With r2SCAN, we obtain for Fe10MnCu7O24 in C2/m a ρ of 5.48 g/cm3, a ΔE vs. competing phases of 35 meV/atom and a cohesive energy of 4.83 eV/atom. With r2SCAN, we obtain for KCN in P41 a ρ of 2.02 g/cm3, a ΔE vs. competing phases of 596 meV/atom, a cohesive energy of 4.32 eV/atom and a D(E_F) of 0.15 per eV per atom. Experiment gives KCN (Fm-3m) a density of 1.52 g/cm³ (289 K).